First-principles data

- Rb2ReI2Cl4 [C2/m]: r²SCAN+rVV10 electron effective mass 11.00 m0
- VN3S2Cl2 [P-1]: r²SCAN+rVV10 electron effective mass 5.60 m0
- CdMg<sub>30</sub>O<sub>32</sub>Zn [P4/mmm]: DFT-r2SCAN electron effective mass 0.39 m0
- At<sub>6</sub>Cs<sub>2</sub>LiY [Fm-3m]: r²SCAN+rVV10 electron effective mass 1.40 m0
- Ba<sub>5</sub>Ga<sub>4</sub>S<sub>7</sub>Te<sub>4</sub> [Imm2]: r²SCAN+rVV10 electron effective mass 0.28 m0
- Pb2B2O5 [P1]: DFT-r2SCAN electron effective mass 1.20 m0
- H<sub>6</sub>K<sub>2</sub>O<sub>6</sub>Ru [P-1]: DFT-r2SCAN electron effective mass 10.00 m0
- RbCrSn2Cl8 [P-1]: r²SCAN+U+rVV10 electron effective mass 10.00 m0
- Bi<sub>2</sub>F<sub>12</sub>Zn [P-1]: r²SCAN+rVV10 electron effective mass 0.83 m0
- InLaS<sub>2</sub> [P6<sub>3</sub>/mmc]: r²SCAN+rVV10 electron effective mass 0.80 m0
- B<sub>2</sub>K<sub>3</sub>O<sub>6</sub>Y [P-3m1]: DFT-r2SCAN electron effective mass 0.59 m0
- Cl<sub>6</sub>K<sub>2</sub>V [Immm]: r²SCAN+U+rVV10 electron effective mass 2.20 m0
- Br<sub>6</sub>LiU [C2]: r²SCAN+rVV10 electron effective mass 31.00 m0
- C<sub>11</sub>H<sub>11</sub>ClN<sub>2</sub>O<sub>2</sub>S [P-1]: r²SCAN+rVV10 electron effective mass 8.20 m0
- C<sub>8</sub>H<sub>12</sub>Br<sub>4</sub>CuN<sub>6</sub> [P2<sub>1</sub>/c]: r²SCAN+rVV10 electron effective mass 33.00 m0
- TcReS<sub>4</sub> [P-1, #2]: r²SCAN+rVV10 electron effective mass 1.10 m0
- Mn<sub>2</sub>S<sub>8</sub>Zr<sub>3</sub> [C2/m]: DFT-r2SCAN electron effective mass 0.80 m0
- Ba<sub>2</sub>MoO<sub>6</sub>Sr [C2/m]: DFT-r2SCAN electron effective mass 1.00 m0
- Ba3Sb2 [I-42d]: r²SCAN+rVV10 electron effective mass 0.57 m0
- C<sub>10</sub>H<sub>10</sub>N<sub>2</sub>O<sub>4</sub> [P2<sub>1</sub>/c]: r²SCAN+rVV10 electron effective mass 2.80 m0
- C16H17NO4 [P21]: r²SCAN+rVV10 electron effective mass 18.00 m0
- F<sub>7</sub>Na<sub>3</sub>Sr<sub>2</sub> [I4/mmm]: DFT-r2SCAN electron effective mass 0.75 m0
- BrH<sub>2</sub>RbS [Pmma]: r²SCAN+rVV10 electron effective mass 0.47 m0
- MoF3 [Pm-3m]: r²SCAN+U electron effective mass 0.83 m0